DFT results

formula, system, method, remark, shortest distance from the molecule's F to an inhibitor's H [Å], height of the precursor Mo atom above the topmost heavy atom of the undisturbed layer [Å], sum of the Bader net atomic charges over the adsorbed molecule [e]
W(110) (clean surface), "MoF6 adsorbed on a full inhibitor layer of butanethiol (bound by BuSH → C4H9S* + ½ H2; 6.1 per nm²), 1.48 nm² cell", r²SCAN+rVV10, "the adsorbed precursor is ionized, so this holds only at about one per cell", 2.35, 2.2, -0.78
Mo(110) (clean surface), "MoF6 adsorbed on a full inhibitor layer of trimethoxy(propyl)silane (bound by Si(nPr)(OMe)3 → SiC5H13O2* + CH2O* + ½ H2; 2.0 per nm²), 1.54 nm² cell", r²SCAN+rVV10, "it binds more strongly between the inhibitors; the adsorbed precursor is ionized, so this holds only at about one per cell", 2.16, 0.1, -0.97